Task: estimate the LDA result for TiSn3S4Te2Se2 (C2/m) (remark: doubtful: it includes the strain energy of another functional's geometry).
Answer: energy relative to the composition-weighted average of TiSn3S4Te4 and TiSn3S4Se4 in their C2/m forms -2.617 meV atom⁻¹